PBE0-D3(BJ) gives gaseous YCl2(SH) an Y-Cl bond length (central atom to ligand) of 2.436 Å, an Y-S bond length (central atom to ligand) of 2.533 Å, an IAO charge on the central Y of 1.26 e and a Bader charge of the central Y atom of 2.11 e.
PBE0-D3(BJ) predicts that gaseous YCl2Br has an Y-Cl bond length (central atom to ligand) of 2.428 Å, an Y-Br bond length (central atom to ligand) of 2.586 Å, an IAO charge on the central Y of 1.27 e and a Bader charge of the central Y atom of 2.13 e.